Si_Ge in hexagonal Hf4GeC2Bi (P-6m2, #187) (1 of 4 replaced) was studied in vdW-DF3-opt1 (remark: doubtful: it includes the strain energy of another functional's geometry), where its substitutional energy equals 0.2 eV.
Sn_Ge in hexagonal CaRh6Ge3Sb (P-6m2, #187) (1 of 9 replaced) was studied in r²SCAN, where its substitutional energy equals 0.5 eV.
In_Hg in monoclinic Ag2HgGeS3Se (Cm, #8) (1 of 4 replaced) was studied in r²SCAN (remark: doubtful), where its substitutional energy equals -0.5 eV.
Within r²SCAN, H_O in antiperovskite Ba3SnO (1 of 8 replaced) is found to have a substitutional energy of 5.2 eV.